DFT results

At the DFT (r2SCAN) level, ZnGaAlO4 (space group Imma) shows a volume of 9.9 Å³/atom.